Simulation summary

1. amorphous InGaZnO₄ with a low mass density of 5.24 g cm⁻³, In atom (neighbours O at 2.02, 2.11, 2.11 and 2.19 Å; nearest metal Ga at 3.12 Å; 1.82 Å from the defect) at an O vacancy holding one H (charge 0; as H on metal; the missing O was bonded to 2 In and 1 Zn; nearest metals In at 1.8 Å, In at 1.9 Å, Zn at 2.2 Å, Zn at 2.5 Å and In at 3.5 Å): LAK on r2SCAN geometries (remark: not checked against measurements; a learned potential made the glass; the isotropic part lacks core polarization; this form is never the stable one in HSE06) ¹¹⁵In isotropic hyperfine coupling constant 524 MHz, smallest-magnitude eigenvalue of the In-115 hyperfine matrix 475 MHz, middle eigenvalue of the In-115 hyperfine matrix (ordered by magnitude) 481 MHz, strongest principal hyperfine coupling to the indium-115 nucleus 615 MHz